HfZrSi4C6 (space group Cm) (+2% biaxial strain in the (001) plane, other dimensions held) was studied in GGA-PBEsol, where its hole mass (harmonic mean over directions) equals 0.912 m_e and its mean in-plane stress, positive in tension equals 8.248 GPa.
Ag3P11 (space group Cm) (-1.5% biaxial strain in the (001) plane) was studied in SCAN, where its hole mass (harmonic mean over directions) equals 0.360 m_e.
Within r2SCAN+D3(BJ), C7H5Br2NO2 (space group P-1) is found to have a hole mass (harmonic mean over directions) of 2.792 m_e.
ScHfNO2 (space group I212121) (+1% biaxial strain in the (001) plane) was studied in DFT-LDA, where its hole mass (harmonic mean over directions) equals 0.934 m_e.
NbVO5 (space group Cc) (+3% uniaxial strain along [010]) was studied in LAK, where its hole mass (harmonic mean over directions) equals 2.290 m_e.
TiSn2S5Se (space group Cm) was studied in r2SCAN+rVV10 (remark: doubtful), where its hole mass (harmonic mean over directions) equals 0.389 m_e.
Within SOGGA11, ZnGa2SnN4 (space group Pm) is found to have a hole mass (harmonic mean over directions) of 0.294 m_e, a shear modulus (Hill average) of 75.82 GPa, a Young's modulus (Hill average) of 197.6 GPa, a Poisson's ratio (Hill average) of 0.303 and a longitudinal speed of sound in a polycrystal of 6.497 km/s.
Within r2SCAN meta-GGA, Sr2Al2O5 (space group Immm) (remark: doubtful) is found to have a hole mass (harmonic mean over directions) of 1.754 m_e.
Within r2SCAN+D3(BJ), Ne (space group Fm-3m) (at 4.5 GPa) (remark: doubtful) is found to have a hole mass (harmonic mean over directions) of 3.425 m_e.
Within GGA-PBEsol, CaN6 (space group Fddd) (-2.4% biaxial strain in the (100) plane) (remark: doubtful) is found to have a hole mass (harmonic mean over directions) of 4.486 m_e.
C38H40Cl6N6O2S2 (space group P-1) (at 2 GPa) was studied in DFT-LDA, where its hole mass (harmonic mean over directions) equals 0.694 m_e.
KMgBiF6 (space group P312) (at 3 GPa) was studied in rSCAN, where its hole mass (harmonic mean over directions) equals 4.051 m_e.
Ge6SnSe8 (space group R-3) (+1.2% shear strain between [1-100] and [0001]) was studied in rev-vdW-DF2 (remark: doubtful: the gap is so narrow that the bands may be inverted), where its hole mass (harmonic mean over directions) equals 1.028 m_e.
rocksaline MgMoN2 (-0.5% uniaxial strain along [11-20]) was studied in GLLB-SC, where its hole mass (harmonic mean over directions) equals 0.455 m_e.
Within r2SCAN+D3(BJ), alpha-Bi2SeO5 (space group Aem2) (+1.8% shear strain between [001] and [100]) is found to have a hole mass (harmonic mean over directions) of 2.076 m_e, an energy relative to the unstrained cell of 0.373 meV/atom and a shear stress of 0.420 GPa.
Within r2SCAN meta-GGA, NiAs-type MgTe (space group P63/mmc) (-1% uniaxial strain along [11-20]) is found to have a hole mass (harmonic mean over directions) of 0.427 m_e, an energy relative to the unstrained cell of 0.571 meV/atom and a uniaxial stress, positive in tension of -0.702 GPa.
C22F14 (space group P21/c) (-2% biaxial strain in the (010) plane) was studied in DFT-LDA (remark: doubtful), where its hole mass (harmonic mean over directions) equals 3.583 m_e.
Within r2SCAN meta-GGA, K4NaLiB2P4 (space group Cm) (at 1 GPa) is found to have a hole mass (harmonic mean over directions) of 1.139 m_e and a median energy of the optical transitions of 4.639 eV.
Within r2SCAN meta-GGA, CsNaZnS2 (space group C2/c) (-1.5% uniaxial strain along [100]) is found to have a hole mass (harmonic mean over directions) of 0.903 m_e, an energy relative to the unstrained cell of 0.357 meV/atom and a uniaxial stress, positive in tension of -0.285 GPa.
Ca3MgFe2O9 (space group P-3m1) was studied in r2SCAN meta-GGA, where its hole mass (harmonic mean over directions) equals 1.239 m_e and its largest spin moment on one atom equals 2.434 μB.
RbKC2O2 (space group Cmcm) was studied in TASK (remark: doubtful), where its hole mass (harmonic mean over directions) equals 3.327 m_e.
Within r2SCAN meta-GGA, BeP2 (space group P21/c) (at 10 GPa) is found to have a hole mass (harmonic mean over directions) of 0.389 m_e.
Within mBJ, MgHg2Zn3Se6 (space group Cm) is found to have a hole mass (harmonic mean over directions) of 0.467 m_e.
Sc2S3 (space group Fddd) (at 0.5 GPa) was studied in r2SCAN meta-GGA, where its hole mass (harmonic mean over directions) equals 0.478 m_e.
AlSiO3 (space group P-31m) (-1% uniaxial strain along [1-100]) was studied in SCAN, where its hole mass (harmonic mean over directions) equals 0.847 m_e.
Within TASK, CaIn2O4 (space group I4/mmm) is found to have a hole mass (harmonic mean over directions) of 1.728 m_e.
Within r2SCAN meta-GGA, wurtzite GaAs (space group P63mc) is found to have a hole mass (harmonic mean over directions) of 0.140 m_e. As measured, GaAs (zincblende, F-43m) has a hole mass of 0.45 m_e.
Within HSE06 hybrid DFT, CeNF (space group R-3m) (+5.4% shear strain between [1-100] and [0001]) (remark: doubtful) is found to have a hole mass (harmonic mean over directions) of 1.176 m_e.
Within MGGAC, PbZnSn2SeS3 (space group Cm) (remark: doubtful: the gap is so narrow that the bands may be inverted) is found to have a hole mass (harmonic mean over directions) of 0.246 m_e.
Within DFT-LDA, PbCdSe2 (space group P63mc) is found to have a hole mass (harmonic mean over directions) of 1.063 m_e.
Within r2SCAN meta-GGA, La2O3 (space group Pnma) (-1% biaxial strain in the (100) plane) is found to have a hole mass (harmonic mean over directions) of 2.213 m_e, an energy relative to the unstrained cell of 2.218 meV/atom and a mean in-plane stress, positive in tension of -2.102 GPa.
Within r2SCAN meta-GGA, AgC2N3 (space group Pnma) is found to have a hole mass (harmonic mean over directions) of 1.217 m_e.